gaseous SiH2=NH⁺, doublet, cation of: silanimine; ωB97X-D3(BJ); ZPVE: 0.770 eV; lowest harmonic frequency: 341 cm^-1; highest vibrational frequency in the harmonic approximation: 3640 cm^-1
a-HfO2 (6.7 OH/nm²), reaction O-[C3H9Si]* + Ru(EtCp)2 → O-Ru(EtCp)* + [C3H9Si]EtCp (Ru(EtCp)2 = bis(ethylcyclopentadienyl)ruthenium) at a full inhibitor layer of (dimethylamino)trimethylsilane (bound by SiMe3(NMe2) + H* → SiC3H9* + C2H7N; 2.5 per nm²), less one molecule per cell,, 1.19 nm² cell, gas at 10 Pa; transition-state theory on rev-vdW-DF2//r2SCAN+rVV10 (remark: not checked against measurements; a higher saddle may lie on the way; an unconfirmed saddle; one patch of a glass that a learned potential made; with estimated vibrations); log10 of the surface reaction rate constant relative to the adsorbed state, k in s⁻¹, T = 250 °C: -27.6
single N-for-O substitution in amorphous-phase InGaZnO4, at an O site originally bonded to Ga at 1.85 Å, Zn at 2.05 Å, In at 2.16 Å, In at 2.55 Å, Fermi level at the conduction band minimum, against ½N2 and ½O2; HSE06 (remark: a learned potential made the glass; not checked against measurements, and a related check on crystals missed; one site in one model); defect formation energy E^f[X^q] for q = +1: 5.49 eV; defect formation energy E^f[X^q] for q = -1: 3.83 eV
Si-C bond breaking in the Si(CH2SiH3)2(OH)-CH2SiH3 model cluster for SiC or SiCO (etchant: HF, solvent: water), 3 further explicit waters, etchant at 1 mol/L, dissociative path; LC-ωPBE-D3(BJ)/SMD//B3LYP-D4 (remark: this method missed its lab check; no saddle was found, so a constrained structure stands in for it; in ωB97M-V/SMD it lies below a neighboring minimum, so is no barrier from that side); ΔG of TS2 vs. separated reactants (Si–C cleavage + H transfer, 25 °C): 144.4 kJ mol⁻¹
vacant O site with fluorine introduced, located close to where amorphous Al2O3 meets the (001) face of bixbyite In2O3, 1.9 Å into the amorphous Al2O3 from interface 1; r2SCAN (remark: one site in one model; includes a wider rearrangement of the stack; a lower structure may be missing; not checked against measurements); passivation energy (negative if exothermic) referenced to molecular F2, for EF at mid-gap in bixbyite In2O3: -3.07 eV; passivation reaction energy (negative if exothermic) from HF, releasing 1/2 H2 (Fermi level at mid-gap of bixbyite In2O3): -0.25 eV
gas-phase reaction Rh(EtCp)(cod) → RhH(cod) + cyclo[C(CHCH3)CHCHCHCH], cod: 1,5-cyclooctadiene; transition-state theory on r2SCAN-D4//PBE0-D3(BJ) with Lindemann falloff (remark: the same calculation in ωB97M-V missed its lab check on main-group rates; the saddle lies below the separated products); base-10 logarithm of the reaction rate constant in s⁻¹ at 300 °C in N2 at 100 Pa: -14.4
reaction I2* → 2 I* on Si-terminated NbSi2(10-12); optB88-vdW//rev-vdW-DF2 (remark: not checked against measurements); reaction energy for separately adsorbed reactants and products: -2.58 eV
α-quartz SiO2(0001) with 9.7 geminal silanols per nm², ordered monolayer of the silanetriol C11H24O3Si (O-H* + R-Si(OH)3 → O-Si(OH)2R* + H2O, R = undec-10-enyl); optB88-vdW on rev-vdW-DF2 geometries (remark: not checked against measurements; the silanes aren't cross-linked; a small difference, which magnifies errors; at one density or more, includes a rearrangement of the surface); differential reaction energy per molecule from 3.25 to 4.87 molecules/nm² (negative = favorable): -2.0 eV